Simulation summary

Q: What does r2SCAN+rVV10 give for a freestanding Hf<sub>0.5</sub>Zr<sub>0.5</sub>O<sub>2</sub> membrane with (011) faces and 4 cation layers, derived from the polar oIII polymorph (Pca2_1) (polarization along the c axis, alternating Hf/Zr layers, bare surfaces) (remark: not checked against measurements; it may have no barrier to the lower form; only metastable)?
A: The mean M–(μ_2-O) bond distance on the face with negative bound charge is 2.01 angstrom, the average Bader charge of 2-fold cation-coordinated oxygen at the negatively polarized surface is -1.24 e, the mean M–(μ_3-O) bond distance on the face with negative bound charge is 2.12 angstrom and the average Bader charge of 3-fold cation-coordinated oxygen at the negatively polarized surface is -1.32 e.